DFT results

We ran r²SCAN on Pt replacing Ag (Pt_{Ag}) in AgCa2Si3 [Fmmm] (1 in 4) and found that its density of states within about 0.4 eV of the Fermi energy is 0.226 states/eV per atom.
When Si replacing W (Si_{W}) in Al5W [P6322] (1 in 8) is calculated with HSE06, the density of states within about 0.4 eV of the Fermi energy is 0.253 states/eV per atom.
We ran HSE06 on the (100) face of Pt4Rh4Ru [I4/mmm] (4.1 Å film) and found that its workfunction is 4.51 eV.
We ran r²SCAN on Hf substituting for La in LaLuO3 [Pnma] (1 in 8) and found that its ΔE_sub is 3.25 eV.
When Cu3SeSCl2 [C2] is calculated with PBEsol+U (remark: doubtful: it includes the strain energy of another functional's geometry), the alloy formation enthalpy from the I213 parent compounds Cu3Se2Cl2 and Cu3S2Cl2 is -1.176 meV/atom.
When AlGa4N2P3 [R3m] is calculated with r²SCAN, the calculated energy band gap is 0.00 eV.
We ran HSE06 on a neutral Ta-on-Nb antisite (Ta_{Nb}) (site 2 of 4) in Nb6TaHf [Amm2] (32-atom cell) and found that its density of states within about 0.4 eV of the Fermi energy is 1.120 states/eV per atom.
When the (10-11) face of Ni2PdCo2 [R-3m] (4.4 Å film) is calculated with GGA-PBEsol, the workfunction is 4.79 eV.